* amorphous oxide with a metal composition of In:Ga:Zn = 1:1:2, 12 O atoms (those within 4 Å of the defect) at an O vacancy holding one H (charge +1; as H on metal; the missing O was bonded to 1 In and 2 Zn; nearest metals Zn at 1.8 Å, Zn at 1.9 Å, In at 2.8 Å, Zn at 2.8 Å and Zn at 3.3 Å): r²SCAN (remark: not checked against measurements; a learned potential made the glass; without the cell's charged background, about 0.2 eV higher per unit of positive charge) mean initial-state O 1s binding-energy shift (relative to the same atoms without the defect) 0.15 eV
* In2O3 in the amorphous phase, 11 O atoms (those within 4 Å of the defect) at interstitial H (charge -1; as H on metal; nearest metals In at 1.8 Å, In at 2.0 Å, In at 2.5 Å, In at 3.3 Å and In at 3.7 Å): r²SCAN (remark: not checked against measurements; a learned potential made the glass; usually not the lowest form at this charge; without the cell's charged background, about 0.2 eV higher per unit of positive charge) mean initial-state O 1s binding-energy shift (relative to the same atoms without the defect) -0.17 eV
* amorphous oxide with a metal composition of In:Ga:Zn = 2:3:1, 13 non-hydroxyl O atoms (those within 4 Å of the defect) at interstitial H (charge +1; as a hydroxyl; nearest metals Ga at 2.4 Å, Ga at 2.7 Å, In at 2.7 Å, Zn at 2.8 Å and Ga at 2.9 Å): r²SCAN (remark: not checked against measurements; a learned potential made the glass; without the cell's charged background, about 0.2 eV higher per unit of positive charge) mean initial-state O 1s binding-energy shift (relative to the same atoms without the defect) 0.14 eV
* amorphous In-Ga-Zn oxide (In:Ga:Zn = 1:3:6), 11 non-hydroxyl O atoms (those within 4 Å of the defect) at interstitial H (charge -1; as a hydroxyl; nearest metals Zn at 2.3 Å, Zn at 2.4 Å, Ga at 2.4 Å, Zn at 2.7 Å and Zn at 2.9 Å): r²SCAN (remark: not checked against measurements; a learned potential made the glass; metals trap two of the electrons, and in HSE06 such forms are almost never as stable as charge +1; without the cell's charged background, about 0.2 eV higher per unit of positive charge) mean initial-state O 1s binding-energy shift (relative to the same atoms without the defect) 0.03 eV
* amorphous phase of InGaZnO4 (3 K/ps quench), 11 O atoms (those within 4 Å of the defect) at an O vacancy (charge +2; the missing O was bonded to 1 In, 1 Ga and 2 Zn; nearest metals Zn at 2.2 Å, In at 2.5 Å, Ga at 2.7 Å, Zn at 3.0 Å and In at 3.5 Å): r²SCAN (remark: not checked against measurements; a learned potential made the glass; includes a lasting rearrangement of the glass; without the cell's charged background, about 0.2 eV higher per unit of positive charge) mean initial-state O 1s binding-energy shift (relative to the same atoms without the defect) 0.25 eV
* amorphous In-Ga-Zn oxide (In:Ga:Zn = 4:2:3), 12 O atoms (those within 4 Å of the defect) at an O vacancy holding one H (charge +1; as H on metal; the missing O was bonded to 2 In and 2 Zn; nearest metals In at 2.0 Å, Zn at 2.2 Å, In at 2.3 Å, Zn at 2.6 Å and In at 3.4 Å): r²SCAN (remark: not checked against measurements; a learned potential made the glass; without the cell's charged background, about 0.2 eV higher per unit of positive charge) mean initial-state O 1s binding-energy shift (relative to the same atoms without the defect) 0.11 eV
* amorphous In-Ga oxide (In:Ga = 1:5), 10 O atoms (those within 4 Å of the defect) at an O vacancy (charge 0; the missing O was bonded to 3 Ga; nearest metals Ga at 1.5 Å, Ga at 1.6 Å, Ga at 2.3 Å, In at 3.1 Å and Ga at 3.4 Å): r²SCAN (remark: not checked against measurements; a learned potential made the glass) mean initial-state O 1s binding-energy shift (relative to the same atoms without the defect) 0.11 eV
* amorphous In-Ga-Zn oxide (In:Ga:Zn = 10:1:1), 105 O atoms, defect-free, quenched sample 4: r²SCAN (remark: not checked against measurements; a learned potential made the glass) mean initial-state O 1s binding-energy shift (of the 13 bonded to 2 In and 1 Ga, relative to the mean of all) -0.02 eV, mean initial-state O 1s binding-energy shift (of the 3 bonded to 2 In, 1 Ga and 1 Zn, relative to the mean of all) 0.23 eV, mean initial-state O 1s binding-energy shift (of the 3 bonded to 2 In and 1 Zn, relative to the mean of all) -0.40 eV, mean initial-state O 1s binding-energy shift (of the 21 bonded to 3 In, relative to the mean of all) -0.24 eV, mean initial-state O 1s binding-energy shift (of the 5 bonded to 3 In and 1 Ga, relative to the mean of all) 0.11 eV, mean initial-state O 1s binding-energy shift (of the 16 bonded to 3 In and 1 Zn, relative to the mean of all) 0.18 eV
* amorphous oxide with a metal composition of In:Ga:Zn = 3:2:1, 13 O atoms (those within 4 Å of the defect) at an O vacancy (charge +2; the missing O was bonded to 2 In and 1 Ga; nearest metals In at 2.0 Å, In at 2.4 Å, Ga at 2.6 Å, Ga at 3.0 Å and Ga at 3.4 Å): r²SCAN (remark: not checked against measurements; a learned potential made the glass; without the cell's charged background, about 0.2 eV higher per unit of positive charge) mean initial-state O 1s binding-energy shift (relative to the same atoms without the defect) 0.03 eV
* amorphous oxide with a metal composition of In:Ga:Zn = 5:1:3, 12 O atoms (those within 4 Å of the defect) at an O vacancy (charge 0; the missing O was bonded to 2 In and 1 Zn; nearest metals In at 1.4 Å, In at 2.1 Å, Zn at 2.2 Å, In at 3.2 Å and Zn at 3.3 Å): r²SCAN (remark: not checked against measurements; a learned potential made the glass) mean initial-state O 1s binding-energy shift (relative to the same atoms without the defect) 0.00 eV
* orthorhombic HfO2(100) on amorphous Al2O3, model's 20 O atoms bonded to two Hf and one Al in the orthorhombic HfO2 in a stack: PBEsol on HSE06 geometries (remark: atoms' shifts narrowly missed their lab check; one small model of the interface) mean initial-state O 1s binding-energy shift (relative to the mean line inside the orthorhombic HfO2) -0.28 eV, lowest initial-state O 1s binding-energy shift (relative to the mean line inside the orthorhombic HfO2) -0.68 eV, highest initial-state O 1s binding-energy shift (relative to the mean line inside the orthorhombic HfO2) 0.17 eV
* a-InZnO (In:Zn = 5:1), 11 O atoms (those within 4 Å of the defect) at interstitial H (charge -1; as H on metal; nearest metals Zn at 1.6 Å, In at 1.9 Å, In at 2.9 Å, Zn at 3.1 Å and In at 3.5 Å): r²SCAN (remark: not checked against measurements; a learned potential made the glass; usually not the lowest form at this charge; without the cell's charged background, about 0.2 eV higher per unit of positive charge) mean initial-state O 1s binding-energy shift (relative to the same atoms without the defect) -0.09 eV
* amorphous oxide with a metal composition of In:Ga:Zn = 1:2:1, 12 O atoms (those within 4 Å of the defect) at an O vacancy holding one H (charge +1; as H on metal; the missing O was bonded to 1 In, 2 Ga and 1 Zn; nearest metals Zn at 1.9 Å, In at 2.0 Å, Ga at 2.4 Å, Ga at 2.9 Å and Ga at 3.2 Å): r²SCAN (remark: not checked against measurements; a learned potential made the glass; includes a lasting rearrangement of the glass; without the cell's charged background, about 0.2 eV higher per unit of positive charge) mean initial-state O 1s binding-energy shift (relative to the same atoms without the defect) 0.07 eV
* GaAs(110)–HfO2 interface structure, model's 9 O atoms bonded to two Hf and one Ga in the amorphous HfO2 in a stack: PBEsol on HSE06 geometries (remark: atoms' shifts narrowly missed their lab check; one small model of the interface) mean initial-state O 1s binding-energy shift (relative to the mean line inside the amorphous HfO2) -0.02 eV, lowest initial-state O 1s binding-energy shift (relative to the mean line inside the amorphous HfO2) -0.58 eV, highest initial-state O 1s binding-energy shift (relative to the mean line inside the amorphous HfO2) 0.47 eV
* amorphous Al2O3 film on amorphous In3GaZn2O8, model's 2 O atoms bonded to three Al and one In in the amorphous Al2O3 in a stack: PBEsol on HSE06 geometries (remark: atoms' shifts narrowly missed their lab check; one small model of the interface; includes this model's interface dipole) mean initial-state O 1s binding-energy shift (relative to the mean line inside the amorphous In3GaZn2O8) 0.01 eV, lowest initial-state O 1s binding-energy shift (relative to the mean line inside the amorphous In3GaZn2O8) -0.30 eV, highest initial-state O 1s binding-energy shift (relative to the mean line inside the amorphous In3GaZn2O8) 0.32 eV
* amorphous oxide with a metal composition of In:Ga:Zn = 3:1:2, 96 O atoms, pristine, quenched model 3: r²SCAN (remark: not checked against measurements; a learned potential made the glass) mean initial-state O 1s binding-energy shift (of the 5 bonded to 3 In and 1 Ga, relative to the mean of all) 0.18 eV, mean initial-state O 1s binding-energy shift (of the 22 bonded to 3 In and 1 Zn, relative to the mean of all) 0.00 eV, mean initial-state O 1s binding-energy shift (of the 4 bonded to 4 In, relative to the mean of all) 0.04 eV, mean initial-state O 1s binding-energy shift (of the 7 bonded to 1 In, 1 Ga and 1 Zn, relative to the mean of all) -0.12 eV, mean initial-state O 1s binding-energy shift (of the 7 bonded to 1 In, 1 Ga and 2 Zn, relative to the mean of all) 0.27 eV, mean initial-state O 1s binding-energy shift (of the 4 bonded to 1 In and 3 Zn, relative to the mean of all) -0.11 eV
* amorphous oxide with a metal composition of In:Ga:Zn = 1:4:1, 21 non-hydroxyl O atoms (those within 4 Å of the defect) at an O vacancy holding two H (charge +2; as one H on metal and a hydroxyl; the missing O was bonded to 3 Ga; nearest metals Ga at 1.8 Å, Ga at 2.4 Å, Ga at 2.8 Å, Ga at 2.9 Å and Ga at 3.1 Å): r²SCAN (remark: not checked against measurements; a learned potential made the glass; without the cell's charged background, about 0.2 eV higher per unit of positive charge) mean initial-state O 1s binding-energy shift (relative to the same atoms without the defect) 0.14 eV
* amorphous oxide with a metal composition of In:Ga:Zn = 2:1:1, 13 O atoms (those within 4 Å of the defect) at an O vacancy (charge +2; the missing O was bonded to 1 In, 1 Ga and 2 Zn; nearest metals Zn at 1.9 Å, Ga at 2.0 Å, In at 2.0 Å, Zn at 2.7 Å and Zn at 3.7 Å): r²SCAN (remark: not checked against measurements; a learned potential made the glass; includes a lasting rearrangement of the glass; without the cell's charged background, about 0.2 eV higher per unit of positive charge) mean initial-state O 1s binding-energy shift (relative to the same atoms without the defect) 0.33 eV
* a-GaZnO (Ga:Zn = 5:1), 10 non-hydroxyl O atoms (those within 4 Å of the defect) at interstitial H (charge -1; as a hydroxyl; nearest metals Ga at 2.3 Å, Zn at 2.4 Å, Ga at 2.5 Å, Ga at 2.6 Å and Ga at 2.7 Å): r²SCAN (remark: not checked against measurements; a learned potential made the glass; metals trap two of the electrons, and in HSE06 such forms are almost never as stable as charge +1; includes a lasting rearrangement of the glass; without the cell's charged background, about 0.2 eV higher per unit of positive charge) mean initial-state O 1s binding-energy shift (relative to the same atoms without the defect) -0.06 eV
* amorphous oxide with a metal composition of In:Ga:Zn = 5:1:6, 11 non-hydroxyl O atoms (those within 4 Å of the defect) at interstitial H (charge +1; as a hydroxyl; nearest metals Zn at 2.4 Å, Zn at 2.6 Å, In at 2.7 Å, In at 2.9 Å and Zn at 3.0 Å): r²SCAN (remark: not checked against measurements; a learned potential made the glass; without the cell's charged background, about 0.2 eV higher per unit of positive charge) mean initial-state O 1s binding-energy shift (relative to the same atoms without the defect) 0.10 eV
* Ga2O3 in the amorphous phase, 12 O atoms (those within 4 Å of the defect) at an O vacancy (charge 0; the missing O was bonded to 3 Ga; nearest metals Ga at 1.2 Å, Ga at 1.9 Å, Ga at 2.5 Å, Ga at 3.3 Å and Ga at 3.4 Å): r²SCAN (remark: not checked against measurements; a learned potential made the glass; includes a lasting rearrangement of the glass) mean initial-state O 1s binding-energy shift (relative to the same atoms without the defect) 0.15 eV
* a-GaZnO (Ga:Zn = 1:1), 14 O atoms (those within 4 Å of the defect) at an O vacancy holding one H (charge -1; as H on metal; the missing O was bonded to 2 Ga and 2 Zn; nearest metals Ga at 1.5 Å, Ga at 1.6 Å, Zn at 1.9 Å, Zn at 2.4 Å and Zn at 2.9 Å): r²SCAN (remark: not checked against measurements; a learned potential made the glass; metals trap two of the electrons, and in HSE06 such forms are almost never as stable as charge +1; without the cell's charged background, about 0.2 eV higher per unit of positive charge) mean initial-state O 1s binding-energy shift (relative to the same atoms without the defect) -0.17 eV
* amorphous Al2O3 between Ru(0001) electrodes, model's 3 O atoms bonded to two Al in the amorphous Al2O3 in a stack: PBEsol on r²SCAN geometries (remark: atoms' shifts narrowly missed their lab check; one small model of the interface; the stack has a lower, rebuilt form; the shift's zero is unsure by a few tenths of an eV) mean initial-state O 1s binding-energy shift (relative to the mean line 3 to 5.5 Å from the metal in the amorphous Al2O3) -1.26 eV, lowest initial-state O 1s binding-energy shift (relative to the mean line 3 to 5.5 Å from the metal in the amorphous Al2O3) -1.65 eV, highest initial-state O 1s binding-energy shift (relative to the mean line 3 to 5.5 Å from the metal in the amorphous Al2O3) -0.79 eV
* La-doped HfO2/SiO2 on Si(001), model's 2 O atoms bonded to two Si and one La in the amorphous HfO2 in a stack: PBEsol on HSE06 geometries (remark: atoms' shifts narrowly missed their lab check; one small model of the interface; includes this model's interface dipole) mean initial-state O 1s binding-energy shift (relative to the mean line inside the amorphous SiO2 on the channel's upper face) 0.21 eV, lowest initial-state O 1s binding-energy shift (relative to the mean line inside the amorphous SiO2 on the channel's upper face) 0.08 eV, highest initial-state O 1s binding-energy shift (relative to the mean line inside the amorphous SiO2 on the channel's upper face) 0.34 eV